DFT results

- indium gallium aluminum arsenide (InGaAlAs₃) (space group No. 156), (11-20) surface plane, t_film = 8.2 Å: PBE electron affinity χ 3.9 eV
- GaAlNAs (space group P3m1), (11-20) surface, 7.0 Å film: PBEsol electron affinity χ 4.0 eV
- cinnabar-type mercury selenide(10-10) (space group No. 152), t_film = 6.2 Å: PBEsol electron affinity χ 4.6 eV
- ScN, (001) film, about 11 Å thick, with In for the outermost Sc: WC electron affinity χ 3.9 eV
- CuAlTe2 (space group I-42d), (110) surface, 10.8 Å film: RPBE electron affinity χ 4.0 eV
- BiSbSe₂Te (space group No. 160), free-standing 2D crystal, layer count 1: HSE06 (remark: doubtful) electron affinity χ 4.8 eV
- ordered InSe₀.₅S₀.₅(100) (space group No. 31), t_film = 8.2 Å: PBEsol electron affinity χ 4.5 eV
- Sc₂O₃ (scandium oxide), thin (0001)-oriented layer, ≈7-Å-thick layer: PBEsol electron affinity χ 3.6 eV